Computed values

Compound & Symmetry & System & Method & Work function Φ [eV] \\
\hline
Mg2RhSi & P63/mmc & (11-20) surface, 10.4 Å film & r2SCAN meta-GGA & 4.26 \\
Hf$_2$PdCu$_2$(100) slab & P4/mbm, tetragonal & 3.4 Å film & vdW-DF-C09 & 3.90 \\
Sc3Sb2Te & - & (010) film, about 12 Å thick ({110} on the underlying cubic axes), with Nb for the outermost Sb & HSE06 hybrid DFT & 3.60 \\
LaUAs$_2$(110) slab & P4/mmm, tetragonal & 8.8 Å film & PBEsol+D3(BJ) & 3.36 \\
Y$_3$CuO(100) slab & Cmcm, orthorhombic & 3.6 Å film & r2SCAN+D3(BJ)-ATM & 2.86 \\
AuCu3-type YTl$_3$(111) slab & Pm$\bar{3}$m, cubic & 8.1 Å film & HSE06 hybrid DFT & 3.77 \\
ScPtSn & - & (110) thin film, about 9 Å thick & DFT-LDA & 4.11 \\
Hf2PtSi2 & P4/mbm & (100) surface, 12.6 Å film & r2SCAN meta-GGA & 3.62 \\
MgFe2 & P63/mmc & (10-10) surface, 12.4 Å film & WC & 3.56 \\
Ti$_2$MoFe(110) slab & P4/mmm, tetragonal & 8.5 Å film & HSE06 hybrid DFT & 4.38 \\
Ba$_6$Mg$_5$Ag(100) slab & Cmmm, orthorhombic & 9.0 Å film & r2SCAN+SOC & 2.52 \\
Ta$_5$NbMo$_6$(001) slab & Immm, orthorhombic & 20.3 Å film & DFT-LDA & 4.47 \\